{"formula": "In3GaAs3Bi", "sg": "R3m", "xc": "r2SCAN", "average volume per atom [Å3/atom]": 29}